| compound | symmetry | case | functional | remark | result |
|---|---|---|---|---|---|
| MnRu5 | Amm2 | at the lattice parameters of MnFe5 | r²SCAN | - | density of states within about 0.2 eV of the Fermi energy 0.610 states/eV per atom |
| Ga5Al2N5Sb2 | R3m | - | MACE-MPA-0 (machine-learned potential) | without LO-TO splitting | highest optical phonon frequency at Γ 681 1/cm |